First-principles data

ClF3 adsorbed on amorphous Si3N4 with 4.3 NH2 and 4.3 NH per nm², coverage 0.86 per nm², intact by r2SCAN+rVV10 (remark: one small patch, and a learned potential made the glass; the surface is metastable, as it has a lower form; at best metastable, as a reacted form is lower in r2SCAN+rVV10) -> shortest Cl-N bond length between adsorbate and surface 2.09 Å, shortest H···F hydrogen-bond distance (surface N-H donor) 1.96 Å, largest Δr(Cl–F) upon adsorption 0.177 Å